Computed values

With DFT (PBEsol), we obtain for Ni$_2$GeSi in P2$_1$, no. 4 a unit cell dimension a of 4.581 Å, a lattice constant b of 4.527 Å, a c lattice constant of 4.602 Å, a D$_{calc}$ of 7.593 g/cm^3, an average distance from each atom to its closest neighbor of 2.362 Å and a lattice angle β of the conventional cell of 91.32 degrees.
With PBE+D3(BJ), we obtain for a Se$_{\mathrm{i}}^{×}$ center in ZrSn$_3$S$_3$Se$_5$ in Pm, no. 6 (24-atom cell) a displacement d$_{max}$ of the most displaced host atom of 1.089 Å.